Computed values

mBEEF gives the (110) surface of NbCrN (P4/nmm) (4.2 Å film) an electron work function of 3.8 eV.
DFT-LDA gives a (010)-oriented surface of ordered PbS0.6Te0.4 (R-3m) (d_slab = 6.5 Å) an electron work function of 4.6 eV.
GGA-PBEsol gives a (001)-oriented surface of WCr (P4/nmm) (d_slab = 18.0 Å) an electron work function of 4.4 eV.
r2SCAN meta-GGA gives a (100)-oriented surface of Y3Cu2 (Cmmm) (d_slab = 6.6 Å) an electron work function of 3.1 eV.
r2SCAN meta-GGA predicts that the (001) surface of Hf5Ru6Sn (Immm) (6.8 Å film) has an electron work function of 4.5 eV.
GAM predicts that a (001)-oriented surface of NaCl-type CeO (d_slab = 12.3 Å) has an electron work function of 2.6 eV.
r²SCAN+SOC predicts that a film with its surfaces parallel to the (0001) planes of MnIr2Al4 (around 13 Å in thickness, indices relative to the ordered structure's axes) has an electron work function of 4.2 eV.
HISS gives a (010)-oriented surface of FeCo5Al6 (Cmmm) (d_slab = 18.0 Å) an electron work function of 4.6 eV.
HSE06 hybrid DFT gives a (010)-oriented surface of Mg2PtPd3 (Cmmm) (d_slab = 12.1 Å) an electron work function of 4.4 eV.
r2SCAN meta-GGA gives a 2D sheet of HfTe (P4/nmm) (thickness 1 layer) an electron work function of 3.4 eV.
vdW-DF predicts that a (110) film of Ti4IrCu (about 8 Å thick, with Au for the outermost Cu) (remark: doubtful) has an electron work function of 3.7 eV.
r2SCAN meta-GGA predicts that a film with its surfaces parallel to the (001) planes of Ir2NiGe4 (around 11 Å in thickness, indices relative to the ordered structure's axes, outermost Ir exchanged for Pt) has an electron work function of 4.8 eV.
DFT-LDA gives a (100)-oriented surface of CaY2Zn2 (P4/mbm) (d_slab = 12.3 Å) an electron work function of 3.5 eV.
r2SCAN meta-GGA gives a (10-11)-oriented surface of KRuO3 (R-3m) (d_slab = 4.5 Å) an electron work function of 2.9 eV.
HSE06 hybrid DFT predicts that a film with its surfaces parallel to the (110) planes of YAuCuIn (thickness ≈ 10 Å, Ag substituted for the outermost Au) has an electron work function of 3.9 eV.
rVV10 predicts that a sheet of V2Se (P4/nmm) (3 layers) has an electron work function of 4.2 eV.